First-principles data

r2SCAN run on (112̄2) grain boundary in Ru with C at interstitial sites 1 and 2 finished: excess volume = 0.554 Å, specific resistance = 0.657 fΩ m²